V3Te2 (I4/mmm), sulfur-on-tellurium substitution (S(Te)), site fraction 1/10; rVV10; energy of substitution: -1.40 eV
Rh2B (Pnma), (010) face, slab thickness = 7.5 Å; WC; vacuum work function: 4.99 eV
Ca2Mg6Y (P6/mmm), neutral Ca-on-Mg antisite, 27-atom cell, from the pure elements; HSE (remark: doubtful: it includes the strain energy of another functional's geometry); ΔEf: 0.61 eV
Ca5Mg4Y (P4/mmm), neutral calcium on the magnesium site (Ca(Mg)) (site 1 of 2), 40 atoms per supercell, pure elements as reference; HSE (remark: doubtful: it includes the strain energy of another functional's geometry); ΔEf: 0.50 eV